compound & space group & theory & shear modulus [GPa] & Young's modulus [GPa] & Poisson ratio & density [g/cm³] & hydrostatic bulk modulus [GPa] & universal anisotropy index \\
\hline
tetragonal BaMgPt & P4/nmm, #129 & DFT-r2SCAN & 16.4 & 42.2 & 0.29 & 7.26 & 29.1 & 1.9 \\
orthorhombic RuSeS & Pmn2₁, #31 & DFT-r2SCAN & 101 & 250 & 0.23 & 6.96 & 154 & 0.49 \\
tetragonal SrMg₂Zn₄ & I4/mmm, #139 & DFT-r2SCAN & 21.3 & 55.9 & 0.31 & 4.75 & 49.0 & 5.8 \\
monoclinic C₆H₆CuN₈O₄ & P2₁/c, #14 & r2SCAN+rVV10 & 10.2 & 26.4 & 0.29 & 2.14 & 19.6 & 2.5 \\
tetragonal Sr₅B₄TeO₁₄ & P4/mnc, #128 & DFT-r2SCAN & 42.2 & 109 & 0.29 & 4.57 & 84.7 & 0.43 \\
monoclinic Mg₃Te₂Se & Cc, #9 & r2SCAN+rVV10 & 14.4 & 38.8 & 0.35 & 3.67 & 42.3 & 1.1 \\
Zr4RuZn3 & P4/mmm & DFT-r2SCAN & 55.6 & 146 & 0.31 & 7.60 & 130 & 0.41 \\
orthorhombic SrLaAuSe₂S & Cmcm, #63 & r2SCAN+rVV10 & 26.2 & 67.9 & 0.29 & 6.62 & 54.7 & 0.50 \\
Sr2CaAg2Al7 & R-3m & DFT-r2SCAN & 40.2 & 99.5 & 0.24 & 4.01 & 62.7 & 0.04 \\
V2Si4O11 & P-1 & r2SCAN+U & 53.5 & 135 & 0.26 & 3.30 & 86.6 & 1.1 \\
triclinic C₁₀H₂₄Mn₂O₁₄ & P1̄, #2 & r2SCAN+rVV10 & 11.7 & 30.5 & 0.30 & 1.85 & 19.8 & 4.1 \\
hexagonal Sr₂CaAu₆ & P6/mmm, #191 & DFT-r2SCAN & 17.4 & 47.7 & 0.37 & 10.5 & 51.7 & 1.3 \\
Mg4Sb2O & I4/mmm & DFT-r2SCAN & 37.8 & 95.7 & 0.27 & 4.40 & 68.4 & 0.19 \\
monoclinic ScRhO₃ & P2₁/c, #14 & DFT-r2SCAN & 79.0 & 211 & 0.34 & 6.22 & 211 & 0.41 \\
monoclinic Ag₂HgSnTeS₃ & Cm, #8 & r2SCAN+rVV10 & 12.7 & 34.9 & 0.37 & 6.05 & 45.3 & 1.2 \\
cubic HfNiRuGa & F4̄3m, #216 & DFT-r2SCAN & 40.6 & 114 & 0.40 & 11.6 & 189 & 6.2 \\